DFT results

m-ZrO2, substitutional cobalt on the zirconium site, charge -1, spin 2, about C1 symmetry, nucleus: O with 3 Zr at 2.12 to 2.25 Å and 1 Co at 2.30 Å, 2.3 Å from the atom with the most spin by r²SCAN on HSE06 geometries (remark: in a test radical the isotropic part was over 25% off the all-electron value) → isotropic ¹⁷O HFCC -8.60 MHz, uniaxial hyperfine constant b of the oxygen-17 nucleus (A∥ = a + 2b) -2.76 MHz
hexagonal La2O3 [P-3m1], complex of substitutional zirconium on the lanthanum site and substitutional nitrogen on the oxygen site, charge +1, spin 1/2, on the O site with 6 La at a mean 2.73 Å, about C1 symmetry, nucleus: O with 4 La at 2.36 to 2.50 Å, 4.87 Å from the atom with the most spin by HSE (remark: this charge is never the stable one) → isotropic ¹⁷O HFCC -4.81 MHz, uniaxial hyperfine constant b of the oxygen-17 nucleus (A∥ = a + 2b) -2.09 MHz, nuclear quadrupole coupling constant of ¹⁷O -0.73 MHz, quadrupolar asymmetry parameter ηQ 0.50, local spin population from Voronoi analysis 0.012 electrons, s-orbital spin population in the atom's PAW sphere 0.001 electrons
alpha-Al2O3, complex of substitutional silicon on the aluminum site and substitutional silicon on the aluminum site, charge -1, spin 1/2, about C3 symmetry, nucleus: O with 4 Al at 1.85 to 1.98 Å, 4.11 Å from the atom with the most spin, mean of 3 alike by HSE (remark: this charge is never the stable one) → isotropic ¹⁷O HFCC -3.40 MHz, uniaxial hyperfine constant b of the oxygen-17 nucleus (A∥ = a + 2b) -0.41 MHz, nuclear quadrupole coupling constant of ¹⁷O 2.25 MHz, quadrupolar asymmetry parameter ηQ 0.75, local spin population from Voronoi analysis 0.002 electrons, l = 1 component of the spin population in the atom's PAW sphere 0.001 electrons
ferroelectric orthorhombic HfO2, complex of substitutional lanthanum on the hafnium site and substitutional lanthanum on the hafnium site, charge -1, spin 1/2, about C1 symmetry, nucleus: O with 3 Hf at 2.13 to 2.23 Å and 1 O at 2.25 Å, with the most spin by r²SCAN on HSE06 geometries (remark: this charge is never the stable one; the defect's images may have set the spin's place; the electron may be partly the host's own; in a test radical the isotropic part was over 25% off the all-electron value) → isotropic ¹⁷O HFCC -82.4 MHz, uniaxial hyperfine constant b of the oxygen-17 nucleus (A∥ = a + 2b) -79.5 MHz
HfZrO4 [Pc], C on O's site next to Mg on Hf's site, polar orthorhombic phase, Hf and Zr in alternate (001) planes, charge +1, spin 1/2, on the O site with 2 Hf and 1 Zr at a mean 2.11 Å, about C1 symmetry, nucleus: O with 1 Mg at 2.03 Å, 2 Zr at 2.15 to 2.17 Å and 1 Hf at 2.22 Å, 3.22 Å from the atom with the most spin by PBEsol on HSE06 geometries (remark: this charge is never the stable one) → isotropic ¹⁷O HFCC -7.79 MHz, uniaxial hyperfine constant b of the oxygen-17 nucleus (A∥ = a + 2b) -2.14 MHz, nuclear quadrupole coupling constant of ¹⁷O 1.30 MHz, local spin population from Voronoi analysis 0.021 electrons
α-quartz SiO2 [P3221], substitutional rhenium on the silicon site, charge +2, spin 1/2, about C2 symmetry, nucleus: O with 1 Si at 1.73 Å and 1 Re at 1.77 Å, 1.77 Å from the atom with the most spin, mean of 2 alike by HSE → isotropic ¹⁷O HFCC -6.65 MHz, uniaxial hyperfine constant b of the oxygen-17 nucleus (A∥ = a + 2b) -18.3 MHz, nuclear quadrupole coupling constant of ¹⁷O -4.50 MHz, quadrupolar asymmetry parameter ηQ 0.51, local spin population from Voronoi analysis 0.095 electrons, s-orbital spin population in the atom's PAW sphere 0.001 electrons
HfSiO4 [I41/amd], complex of hydrogen in an interstitial position and silicon on the hafnium site, charge 0, spin 1/2, about C1 symmetry, nucleus: O with 1 Si at 1.61 Å and 1 Hf at 2.05 Å, 2.47 Å from the atom with the most spin by DD-PBE0 on HSE06 geometries (remark: this charge is never the stable one) → isotropic ¹⁷O HFCC -26.7 MHz, uniaxial hyperfine constant b of the oxygen-17 nucleus (A∥ = a + 2b) -6.20 MHz, nuclear quadrupole coupling constant of ¹⁷O -3.27 MHz, local spin population from Voronoi analysis 0.042 electrons
InGaZnO4 (indium gallium zinc oxide) [P2/m], complex of a missing oxygen atom and zinc on the gallium site, Ga and Zn ordered in rows, charge 0, spin 1/2, on the O site with 2 Ga and 2 Zn at a mean 1.99 Å, about Cs symmetry, nucleus: O with 1 Zn at 1.97 Å and 3 In at 2.17 to 2.18 Å, 1.97 Å from the atom with the most spin, mean of 2 alike by PBEsol on HSE06 geometries (remark: this charge is never the stable one) → isotropic ¹⁷O HFCC -44.8 MHz, uniaxial hyperfine constant b of the oxygen-17 nucleus (A∥ = a + 2b) -4.11 MHz, nuclear quadrupole coupling constant of ¹⁷O -1.36 MHz, local spin population from Voronoi analysis 0.036 electrons
cubic Y2O3 [Ia-3], Zr on Y's site next to interstitial H, charge -1, spin 1/2, on the Y site with 6 O at a mean 2.28 Å, about C1 symmetry, nucleus: O with 1 Zr at 2.18 Å and 3 Y at 2.25 to 2.30 Å, 2.18 Å from the atom with the most spin by DD-PBE0 on HSE06 geometries → isotropic ¹⁷O HFCC -8.55 MHz, uniaxial hyperfine constant b of the oxygen-17 nucleus (A∥ = a + 2b) -3.97 MHz, nuclear quadrupole coupling constant of ¹⁷O -1.18 MHz, local spin population from Voronoi analysis 0.062 electrons
rutile GeO2 [P42/mnm], Tc on Ge's site, charge -1, spin 1, about D2h symmetry, nucleus: O with 2 Ge at 1.83 to 1.85 Å and 1 Tc at 2.01 Å, 2.01 Å from the atom with the most spin, mean of 4 alike by r²SCAN on HSE06 geometries (remark: in a test radical the isotropic part was over 25% off the all-electron value) → isotropic ¹⁷O HFCC -2.95 MHz, uniaxial hyperfine constant b of the oxygen-17 nucleus (A∥ = a + 2b) -4.33 MHz
rutile TiO2 [P42/mnm], substitutional osmium on the titanium site, charge +2, spin 1, about C2h symmetry, nucleus: O with 1 Os at 1.95 Å and 2 Ti at 2.00 to 2.01 Å, 1.95 Å from the atom with the most spin, mean of 2 alike by r²SCAN on HSE06 geometries (remark: in a test radical the isotropic part was over 25% off the all-electron value) → isotropic ¹⁷O HFCC -7.98 MHz, uniaxial hyperfine constant b of the oxygen-17 nucleus (A∥ = a + 2b) 5.26 MHz
beta-Ga2O3 [C2/m], complex of substitutional lithium on the gallium site and substitutional iron on the gallium site, charge -2, spin 5/2, on the Ga site with 6 O at a mean 2.00 Å and the Ga site with 6 O at a mean 2.00 Å, about C1 symmetry, nucleus: O with 3 Ga at 1.85 to 2.11 Å and 1 Fe at 2.08 Å, 2.08 Å from the atom with the most spin by HSE → isotropic ¹⁷O HFCC -9.87 MHz, uniaxial hyperfine constant b of the oxygen-17 nucleus (A∥ = a + 2b) -2.89 MHz, nuclear quadrupole coupling constant of ¹⁷O -2.99 MHz, quadrupolar asymmetry parameter ηQ 0.47, local spin population from Voronoi analysis 0.079 electrons, s-orbital spin population in the atom's PAW sphere 0.006 electrons
Si2N2O [Cmc21], Al on Si's site next to Al on Si's site, charge -1, spin 1/2, about C1 symmetry, nucleus: O with 1 Si at 1.59 Å and 1 Al at 1.70 Å, 2.81 Å from the atom with the most spin by PBEsol on HSE06 geometries → isotropic ¹⁷O HFCC -8.15 MHz, uniaxial hyperfine constant b of the oxygen-17 nucleus (A∥ = a + 2b) -3.84 MHz, nuclear quadrupole coupling constant of ¹⁷O -2.97 MHz, local spin population from Voronoi analysis 0.024 electrons
MgO (magnesium oxide), complex of substitutional titanium on the magnesium site and substitutional aluminum on the magnesium site, charge 0, spin 3/2, about C2v symmetry, nucleus: O with 5 Mg at 2.00 to 2.10 Å and 1 Ti at 2.23 Å, 2.23 Å from the atom with the most spin, mean of 2 alike, the lower in isotropic coupling's size of 2 such by DD-PBE0 on HSE06 geometries → isotropic ¹⁷O HFCC -0.46 MHz, uniaxial hyperfine constant b of the oxygen-17 nucleus (A∥ = a + 2b) 1.20 MHz, nuclear quadrupole coupling constant of ¹⁷O -0.16 MHz, local spin population from Voronoi analysis 0.070 electrons